First-principles data

At the PBE level, HfSc3N4 (Pm-3m, No. 221) (+1.5% uniaxial strain along [001]) shows a lowest optical-branch frequency at the BZ center (negative for an imaginary mode) of 180.8 cm-1.
At the r2SCAN level, InN (indium(III) nitride) (+0.75% uniaxial strain along [1-100]) shows a lowest optical-branch frequency at the BZ center (negative for an imaginary mode) of 86.90 cm-1.
At the PET-MAD-S 1.6 (machine-learned potential) level, trigonal tellurium (P3221, No. 154) shows a lowest optical-branch frequency at the BZ center (negative for an imaginary mode) of 83.60 cm-1.
According to GFN1-xTB (tight binding), willemite-II silicon nitride (I-43d, No. 220) (-1% uniaxial strain along [111]) has a lowest optical-branch frequency at the BZ center (negative for an imaginary mode) of 233.4 cm-1.